DFT results

1. ordered In0.75Ga0.25Lu [P4/mmm]: r2SCAN density of states N(E) averaged over approximately EF ± 0.2 eV 0.635 states/eV per atom
2. chalcopyrite ZnGeAs2: GW (G0W0 from HSE06) computed VBM–CBM gap 1.31 eV [experimental value: band gap = 1.15 eV (chalcopyrite, at Γ)]